First-principles data

* YAgSeTe in Cmm2, neutral Se interstitial, 32-atom cell, from the pure elements: PET-MAD-S 1.6 (machine-learned potential) formation energy 0.5 eV
* monoclinic Cu$_2$SiS$_3$ in Cc, point defect B$_{\mathrm{Si}}$, 1/6 substitution: DFT-r2SCAN length of lattice vector a 6.271 angstrom, lattice parameter b 11.04 angstrom, unit cell dimension c 6.227 angstrom, avg. dopant–NN distance (4 neighbors) 1.972 angstrom, relative change in mean atomic volume -2.126 %
* monoclinic V$_6$C$_5$ in C2/m, (1 1 0)-oriented surface, 12.5 Å thick: PET-MAD-S 1.6 (machine-learned potential) surface formation energy 2.9 J/m^2
* TlAsTe$_2$ in R3m, (11-20)-oriented surface, 6.2 Å thick: DFT-HSE06 avg. NN distance r$_{NN}$ 2.741 angstrom, film thickness t from the outermost nuclear positions 4.706 angstrom, separation of the closest pair of atoms 2.525 angstrom
* Fe5Co6Ge in Immm: PET-OMat-S (machine-learned potential) θ$_D$ from the mean sound velocity 439.2 K
* Sn$_5$S$_8$Se$_2$ in C2/m, freestanding sheet, 1 ML: rVV10 cleavage energy 0.4 J/m^2
* Ni-Cu-Zn compound Ni$_4$Cu$_3$Zn in I4/mmm, (1 0 0)-oriented surface, 9.9 Å thick: HISS (remark: doubtful: the cells may be in different spin or electronic states, so their differences needn't come from the stated change) work function Φ 4.8 eV
* zirconium tantalum aluminum carbide (Zr$_3$Ta$_3$Al$_2$C$_4$) in P3m1, neutral point defect Va$_{\mathrm{Zr}}$ (site 3 of 3), 36-atom supercell, elemental reference states: PET-OMat-S (machine-learned potential) formation energy 5.8 eV